{"formula": "Ir2Zn2B", "sg": "P4/mbm", "case": "neutral Ir vacancy, 40-atom cell", "xc": "SOGGA", "density of states within about 0.4 eV of the Fermi energy [states/eV per atom]": 0.324}
{"formula": "Mn-Ni compound MnNi5", "sg": "Cmmm, #65", "case": "(010) surface, 5.2 Å film", "xc": "PBEsol+SOC", "E_surf [J m⁻²]": 2.6}
{"formula": "Ti2Ni9Sb (titanium nickel antimonide)", "sg": "P4/mmm, #123", "case": "B_i⁰ defect, 48-atom cell", "xc": "r²SCAN+rVV10", "density of states within about 0.4 eV of the Fermi energy [states/eV per atom]": 0.472}
{"formula": "InTaO4 (indium tantalum oxide)", "sg": "C2/m, #12", "case": "(001) surface, 13.2 Å film", "xc": "HSE", "calculated lowest direct band-gap energy E_dir [eV]": 4.448}
{"formula": "Pt-Al compound PtAl8", "sg": "I4/mmm, #139", "case": "Ir_Pt defect, 1 in 8", "xc": "MACE-MPA-0 (machine-learned potential)", "substitution energy E_sub [eV]": 0.1}
{"formula": "Sr-Pt-Cu compound SrPtCu4", "sg": "P-6m2, #187", "case": "Pd_Cu defect (6-fold site), 1 in 24", "xc": "LDA", "density of states within about 0.4 eV of the Fermi energy [states/eV per atom]": 0.287}
{"formula": "YPd2Si", "sg": "P63/mmc", "case": "(10-10) surface, 11.0 Å film", "xc": "r²SCAN+rVV10", "calculated energy band gap [eV]": 0.0}
{"formula": "ScBiSb2Te6", "sg": "Cm", "case": "neutral Sb vacancy (site 1 of 2), 30-atom cell, from the pure elements", "xc": "LDA", "formation enthalpy [eV]": 1.9}
{"formula": "2H-CuYO2", "sg": "P63/mmc, #194", "xc": "GGA-PBEsol", "atomic volume [Å³ per atom]": 15}
{"formula": "In3PAs2", "sg": "Imm2", "case": "(100) surface, 4.3 Å film", "xc": "r²SCAN", "IP [eV]": 5.4}
{"formula": "Sr2MgAu", "case": "(110) film, about 8 Å thick (on the ordered crystal's own axes), with Cu for the outermost Au", "xc": "r²SCAN", "calculated energy band gap [eV]": 0.0}
{"formula": "Sc2LiAlGa", "sg": "Pmc21", "xc": "r²SCAN+rVV10", "atomic volume [Å³ per atom]": 20}
{"formula": "orthorhombic LaYO3", "sg": "Pnma", "case": "Ce substituting for La, 1 in 8", "xc": "r²SCAN", "M_tot per cell [Bohr magnetons]": 1, "largest atomic spin magnetic moment [Bohr magnetons]": 0.959}
{"formula": "Mg3ZnSn2O8", "sg": "Imm2", "case": "neutral Sn vacancy, 28-atom cell", "xc": "TASK", "M_tot per cell [Bohr magnetons]": 4.001, "largest atomic spin magnetic moment [Bohr magnetons]": 0.761}
{"formula": "HfZrNb2S8", "sg": "C2/m", "case": "neutral Nb-on-S antisite (site 4 of 4), 24-atom cell", "xc": "rVV10", "density of states within about 0.4 eV of the Fermi energy [states/eV per atom]": 0.447}
{"formula": "Ba4SrCa3Te8", "sg": "R-3m", "xc": "PET-MAD-S 1.6 (machine-learned potential)", "bulk elastic modulus [GPa]": 35}
{"formula": "BaSnNb2O8 (barium tin niobium oxide)", "sg": "C2/m, #12", "case": "(100) surface, 4.5 Å film", "xc": "r²SCAN", "calculated energy band gap [eV]": 2.1}
{"formula": "ordered Li3AcAs1.5P0.5", "sg": "Cm, #8", "xc": "r²SCAN", "bulk elastic modulus [GPa]": 52}
{"formula": "LaNiAl4Ge2 (lanthanum nickel aluminum germanide)", "sg": "R-3m, #166", "xc": "GGA-PBEsol", "stiffness matrix element C33 [GPa]": 163.1, "stiffness matrix element C44 [GPa]": 51.98, "Poisson's ratio (Hill)": 0.249, "longitudinal acoustic velocity (polycrystalline average) [km s⁻¹]": 5.756, "transverse acoustic velocity vT in polycrystalline form [km s⁻¹]": 3.325, "ΘD (elastic) [K]": 410.7}
{"formula": "PrFeSi (praseodymium iron silicide)", "sg": "P4/nmm, #129", "case": "(100) surface, 4.0 Å film", "xc": "PBEsol+SOC", "remark": "doubtful", "work function φ [eV]": 3.2}
{"formula": "HfZr2S6 (hafnium zirconium sulfide)", "sg": "P-3m1, #164", "case": "(11-20) surface, 7.0 Å film", "xc": "r²SCAN", "avg. NN distance rNN [Å]": 2.465, "height difference between the highest and lowest nuclei in the film [Å]": 6.670, "shortest nearest-neighbor distance [Å]": 2.422}
{"formula": "Nb2C (niobium carbide)", "sg": "Pnma, #62", "xc": "r²SCAN", "atomic volume [Å³ per atom]": 14}
{"formula": "Hf2ZrNbN4 (hafnium zirconium niobium nitride)", "sg": "R-3m, #166", "xc": "GGA-PBEsol", "density of states within about 0.2 eV of the Fermi energy [states/eV per atom]": 0.349, "Hill shear modulus [GPa]": 165.1, "E_VRH [GPa]": 416.0, "stiffness matrix element C11 [GPa]": 495.6, "stiffness matrix element C12 [GPa]": 163.4, "stiffness matrix element C13 [GPa]": 209.3}
{"formula": "Sn2PtSe4S2", "sg": "C2/m", "xc": "ωB97X", "calculated energy band gap [eV]": 5.7}
{"formula": "Sc6Zn5Sn", "sg": "Cmmm", "case": "(010) surface, 14.2 Å film", "xc": "GGA-PBEsol", "work function φ [eV]": 3.8}
{"formula": "Ba-Ag-Ga compound Ba6Ag5Ga", "sg": "C2/m, #12", "case": "Va_Ba⁰ defect (14-fold site), 24-atom cell", "xc": "GGA-PBEsol", "remark": "doubtful: the cell, or its vacuum, may be too small for this result", "density of states within about 0.4 eV of the Fermi energy [states/eV per atom]": 0.742}
{"formula": "HfO2", "sg": "C2/m", "case": "(001) surface, 8.1 Å film", "xc": "MACE-MPA-0+D3(BJ) (machine-learned potential)", "E_surf [J m⁻²]": 1.4}
{"formula": "(110) GaGe2Bi surface", "sg": "I-42d, #122", "case": "4.2 Å film", "xc": "HSE", "calculated energy band gap [eV]": 0.0}
{"formula": "SrCuO2", "sg": "Cmcm", "case": "Mo substituting for Cu, 1 in 8", "xc": "BLYP", "density of states within about 0.4 eV of the Fermi energy [states/eV per atom]": 0.224, "largest atomic spin magnetic moment [Bohr magnetons]": 0.001}
{"formula": "(010) Mg3S2Se surface", "sg": "Cc, #9", "case": "6.1 Å film", "xc": "GGA-PBEsol", "CBM depth below vacuum [eV]": 3.2}
{"formula": "Pt-Au-Ga compound PtAuGa2", "sg": "P-3m1, #164", "case": "Cu_Au defect, 1 in 9", "xc": "HSE", "substitution energy E_sub [eV]": 0.5}
{"formula": "Y-Ag-Ga compound Y2Ag2Ga3", "sg": "C2/m, #12", "xc": "HSE", "atomic volume [Å³ per atom]": 20}